First-principles data

## freestanding (011)-oriented monoclinic HfO2 (P21/c) thin film with a thickness of 6 cation layers, bare surfaces
r2SCAN+rVV10 results
remark: not checked against measurements
spacing between cation layers 1 and 2 (counted from the surface, mean of both faces): 1.243 Å
spacing between cation layers 2 and 3 (counted from the surface, mean of both faces): 2.293 Å
spacing between cation layers 3 and 4 (counted from the surface, mean of both faces): 1.435 Å